Computed values

Q: What does HSE06 hybrid DFT give for tetragonal Pd<sub>4</sub>AuZn<sub>5</sub> (P4/mmm)?
A: The computed VBM–CBM gap is 0.00 eV.

Q: What does DFT (PBEsol) give for the (100) surface of Rh4Ni3Ge (I4/mmm) (5.7 Å film)?
A: The computed VBM–CBM gap is 0.00 eV.

Task: estimate the HSE06 hybrid DFT result for hexagonal Ca<sub>2</sub>Pd<sub>6</sub>Sb<sub>3</sub> (P-62m).
Answer: computed VBM–CBM gap 0.00 eV

Task: estimate the HISS result for a sheet of InGaTe2 (P-3m1) (3 layers).
Answer: computed VBM–CBM gap 1.55 eV

Q: What does AM05 give for cubic Ti<sub>4</sub>CuTe<sub>8</sub> (F-43m)?
A: The computed VBM–CBM gap is 0.00 eV.

Q: What does TASK give for the (11-20) surface of trigonal YInSn (P3m1) (9.1 Å thick film)?
A: The computed VBM–CBM gap is 0.00 eV.

Q: What does HSEsol+SOC give for monoclinic Bi<sub>2</sub>Sb<sub>4</sub>STe<sub>8</sub> (Cm) (remark: doubtful: the gap is so narrow that the bands may be crossed or inverted)?
A: The computed VBM–CBM gap is 0.13 eV.

Q: What does r2SCAN meta-GGA give for the (0001) surface of rhombohedral MgMn<sub>2</sub>F<sub>6</sub> (R-3) (10.1 Å thick film)?
A: The computed VBM–CBM gap is 3.33 eV.